First-principles data

amorphous SiO2 with 4.1 OH/nm², band of the O-H stretch of OH bonded to Hf (one mode per cell) at the reacting site after the step (O)2Hf(NEtMe)2* + H2O → (O)2Hf(NEtMe)(OH)* + HNEtMe (earlier: Hf(NEtMe)4 binds at O-H and loses NEtMe as HNEtMe, then the grafted group loses NEtMe as HNEtMe to another O-H), in-plane cell area of 1.5 nm²; DFT-PBEsol (remark: one small patch, and a learned potential made the glass; the product may have lower forms); bond length averaged over the stretching bonds: 0.966 Å